First-principles data

At the HSE06 level, an O vacancy in amorphous In-Ga-Zn oxide (In:Ga:Zn = 2:1:1) (remark: a learned potential made the glass; not checked against measurements) shows a standard deviation over sites of the lowest single-hop vacancy migration barrier, charge +2 of 0.27 eV.
According to B2GP-PLYP-D3(BJ)//ωB97X-D3(BJ), gaseous Rh(allyl)(CO)3 (name: (allyl)tricarbonylrhodium) (remark: not checked against measurements) has a vertical ionization energy of 8.31 eV, an adiabatic ionization energy (AIE) of 7.77 eV, an adiabatic electron affinity EA_ad (anion undergoes rearrangement) of 0.71 eV and a vertical electron detachment energy of the rearranged anion of 1.64 eV.
According to transition-state theory on r2SCAN+rVV10, H2 adsorbed on AlN(0001) with 0.75 ML NH$_2$ and 0.25 ML NH$_3$ on the surface Al atoms, after the reaction N-H* + MoF$_6$ → N-MoF$_5$* + HF (1.00 nm² surface unit cell, gas-phase pressure of 10 Pa) (remark: not checked against measurements; the polar slab has an unscreened field; the precursor's own reaction is doubtful; the reference surface relaxed to a lower form) has a lg θ$_{eq}$ for molecular adsorption at 250 °C, with no reactions considered of -7.9.
At the LAK on r2SCAN geometries level, an In atom (neighbours O at 2.09, 2.12, 2.14 and 2.20 Å; H at 1.85 Å; nearest metal Zn at 2.97 Å; 1.85 Å from the defect) at an O vacancy holding one H (charge +1; as H on metal; the missing O was bonded to 1 In, 1 Ga and 2 Zn; nearest metals Zn at 1.6 Å, In at 2.0 Å, Ga at 2.5 Å, Zn at 3.1 Å and Zn at 3.3 Å) in amorphous In-Ga-Zn oxide (In:Ga:Zn = 1:1:2) (remark: such values missed their lab check, which had only other elements; a learned potential made the glass; includes a lasting rearrangement of the glass) shows a nuclear quadrupole interaction constant C_Q(¹¹⁵In) of 147 MHz and an asymmetry parameter η of the electric field gradient tensor of 0.61.
At the DD-RSH-CAM level, interstitial As in monoclinic Al$_7$BN$_8$ (Cm) (ordered alloy) (remark: a lower state may be missing; this method missed its lab check) shows a (3+/2+) charge transition level above the VBM of 2.75 eV, a (3+/2+) charge transition level below the CBM of 3.17 eV, a (2+/+) charge transition level above the VBM of 3.12 eV, a (2+/+) charge transition level below the CBM of 2.80 eV, a (−/2−) charge transition level above the VBM of 4.93 eV and a (−/2−) charge transition level below the CBM of 0.99 eV.
According to r2SCAN+rVV10//rev-vdW-DF2, adsorbed C$_2$H$_2$ on the silicon-terminated (210) surface of HfSi (indexed with b < c < a) (remark: the same calculation in rev-vdW-DF2 missed its lab check on binding energies) has a G$_{ads}$ (harmonic), 10 Pa, 200 °C of -1.30 eV, a G$_{ads}$ (harmonic), 10 Pa, 300 °C of -1.04 eV and a G$_{ads}$ (harmonic), 10 Pa, 400 °C of -0.78 eV.
According to optB88-vdW//rev-vdW-DF2, the decomposition of surface-bound CH$_2$C(C)C(C)CH$_2$O to surface-bound CH$_2$C(C)C(C)CH$_2$ and O on Ru(0001) already carrying 11.8 O adatoms per nm² (1.02 nm² surface supercell) (remark: the same calculation in rev-vdW-DF2 missed its lab check on clean surfaces' barriers) has a forward activation barrier from the adsorbed reactant of 0.66 eV, a reverse activation energy relative to the separately adsorbed products of 1.64 eV and a transition-state destabilization relative to the clean surface, both energies referenced to the gas (positive = less stable) of 3.49 eV.
At the RPBE//rev-vdW-DF2 level, an adlayer of atomic N on Mo/N-terminated β-Mo2N(001) (1.08 nm² surface supercell) (remark: not checked against measurements) shows an average formation energy per adsorbate with respect to N$_2$ gas, 16.7 adsorbates/nm² of 0.10 eV.
At the r2SCAN+rVV10 level, the etch step (*Ge)(*GeH)2GeH + HF(g) → (*GeH)2GeHF + *GeH (HF breaking the Ge-Ge back bond) on H-terminated Ge(110) (one H per surface Ge atom) (1.36 nm² supercell) (remark: so low a frequency is only rough) shows a lower limit of the transition-state imaginary vibrational frequency of 168 1/cm.
At the HSE06 ΔSCF on r2SCAN geometries level, As on Si's site next to interstitial O in diamond cubic Si (Fd-3m) (charge +1, atom: Si with 1 O at 1.60 Å, 2 Si at 2.33 Å and 1 As at 2.39 Å, 1.6 Å from the defect) (remark: such values missed their lab check; one k-point can split like atoms by about 0.3 eV; the frozen core may make Si's shifts 10 to 20% too large) shows a ΔBE(Si 2p) vs. defect-free bulk of 1.42 eV.
At the rev-vdW-DF2 level, Rh(cyclo[CH2CH2CHCHCH2CHCHCH])(EtCp) adsorbed on Rh(211) (remark: some starts fell apart, so it may be short-lived) shows a net Bader charge of the adsorbate of -0.26 e, an adsorption-induced work function shift Δφ for a surface area of 1.78 nm² per adsorbate of -0.90 eV and a highest harmonic vibrational frequency of the adsorbate of 3017 1/cm.
According to r2SCAN on r2SCAN+rVV10 geometries, the reaction Si-O + H2O → Si-OH + H-O of one molecule with one Si-O bond in amorphous Al2SiO5 (at one 1.57 Å bond picked for a low transition state, with the attacked Si bonded to 4 O, and the leaving O to 1 Si and 1 Al at an angle of 147° to the bond) (remark: not checked against measurements; a learned potential made the glass; other bonds change too; the search is unsure in glasses with a metal) has an energy of the pre-reaction complex relative to the gas-phase molecule and the bare glass of -0.79 eV.
According to RPBE//r2SCAN+rVV10, the etch step (*O)3Si(SH) + H2O(g) → (*O)3Si(OH) + H2S(g) (H2O replacing SH) on hydroxylated α-cristobalite SiO$_2$(101) (4.9 OH/nm², single silanols) (1.63 nm² supercell) (remark: not checked against measurements) has an adsorption energy of the pre-reaction complex (negative if exothermic) of -0.41 eV, a ΣE(isolated products) − ΣE(isolated reactants) of -0.52 eV, a final-state energy relative to the separated reactants (products still adsorbed) of -0.61 eV and a desorption energy of the gas-phase product of 0.09 eV.
According to r2SCAN+rVV10//rev-vdW-DF2, CCCHCHCCHO* → CCCHCHCCO* + H* on Mo(111) (remark: the same calculation in rev-vdW-DF2 missed its lab check) has a forward activation barrier from the adsorbed reactant of 0.32 eV.
According to LAK, HfRhGe (P-62m) (r2SCAN structure) has a ρλ along the a axis at constant λ of 25.9 ×10⁻¹⁶ Ω m², a c-axis ρ₀λ figure of merit in the constant-mean-free-path approximation of 13.2 ×10⁻¹⁶ Ω m² and a resistivity scaling figure of merit ρλ (constant-λ approximation, from orientation-averaged σ) of 19.6 ×10⁻¹⁶ Ω m².
At the ωB97M(2)//PBE0-D3(BJ) level, the gas-phase reaction Lu(OEt)3 → Lu(OEt)2 + OEt (remark: not checked against measurements) shows a bond dissociation enthalpy (BDE) at 298 K of 432.6 kJ/mol.
According to RPBE//rev-vdW-DF2, Ti(CH$_3$)$_2$(ads) → Ti(CH$_2$)(CH$_3$)(ads) + H(ads) on Al-terminated Al$_3$Ti(110) (remark: the barrier may be too low, as DFT didn't follow the whole path) has a forward activation barrier from the adsorbed reactant of 0.82 eV.
According to CCSD(T)//ωB97X-D3(BJ), the gas-phase dissociative electron attachment e⁻ + SiF2(NH2) → SiF(NH2) + F⁻ (remark: not checked against measurements) has a 0 K thermochemical limit for the reaction of 1.18 eV.
According to r2SCAN on r2SCAN+rVV10 geometries, the reaction Hf-O + H2O → Hf-OH + H-O of one molecule with one Hf-O bond in amorphous HfO$_2$ network (typical-bond average, N = 3) (remark: barely checked against measurements; a learned potential made the glass; probably about 0.2 eV too low, to judge by coupled cluster on molecules; the search is unsure in glasses with a metal; many such bonds gave no path; at some sites the attacked bond doesn't fully break; at some sites it includes a lasting rearrangement of the glass; at some sites a higher saddle may lie on the way) has a TS energy (relative to the isolated molecule and bare glass) of 2.23 eV.
At the transition-state theory on rev-vdW-DF2//r2SCAN+rVV10 level, (dimethylamino)trimethylsilane adsorbed on TiN(111) fully covered by NH groups sitting where the next N atoms would be (0.93 nm² surface unit cell) (remark: not checked against measurements) shows an activation energy for molecular desorption from the Arrhenius equation at 250 °C of 0.47 eV, a base-10 logarithm of the rate constant for desorption of the intact molecule in s⁻¹ at 150 °C of 11.9 and a base-10 logarithm of the rate constant for desorption of the intact molecule in s⁻¹ at 250 °C of 13.0.
At the ωB97M-V//ωB97X-D3(BJ) level, the gas-phase dissociative electron attachment e⁻ + SnMe3Ph → SnMe3 + Ph⁻ (remark: not checked against measurements) shows a 0 K thermochemical limit for the reaction of 2.31 eV.
At the r2SCAN+rVV10 level, HBr-dosed m-ZrO$_2$($\bar{1}$11), initially clean, at an uptake of 10.5 HBr nm⁻² (surface unit cell of 1.33 nm²) (remark: a rebuilt layer, which a real surface needn't reach) shows a mean net atomic charge (Bader) before modification, surface Zr that gains 1 added Br neighbors of 2.65 e, an average Bader charge on surface Zr atoms with 1 added Br, after surface modification of 2.66 e, a mean interatomic distance, prior to modification, along the Zr–O back bonds that stay intact, for surface Zr binding 1 added Br of 2.139 angstrom and a mean bond distance from surface Zr carrying 1 added Br to its back-bonded O neighbors, intact bonds, after modification of 2.148 angstrom.
According to r2SCAN+rVV10, the reaction Si-O + H2O → Si-OH + H-O of one molecule with one Si-O bond in Si$_{30}$B$_8$O$_{72}$ glass (a borosilicate with cation ratio B:Si = 4:15) (at a typical Si–O–Si linkage of 136°, breaking bond 1.62 Å, target Si bonded to 4 O, leaving O to 2 Si) (remark: the glass is a bond-switching model) has a change in zero-point energy on forming the prereaction complex from the gas-phase molecule and the empty glass of 0.10 eV and a change in zero-point energy on reaction (from the free molecule and the empty glass) of 0.08 eV.
At the ωB97M-V/SMD//B3LYP-D4 level, HF$_2$⁻ attack on cluster-modeled low-k organosilicate (Si(CH$_3$)$_2$(OH)-OH) in water with Si-O bond rupture (plus 3 explicit H2O, etchant conc. 1 M, proceeding associatively) (remark: this method missed its lab check) shows a ΔG‡ at 25 °C (maximum rise in G from the reactants or any prior minimum) of 62.4 kJ/mol, a log10 of the reaction rate per bond in 1/s from the Eyring equation at 25 °C with 1 M etchant of 1.9 and a log_10 of the per-bond second-order Eyring rate constant (M⁻¹ s⁻¹) at 25 °C in the dilute limit of 1.9.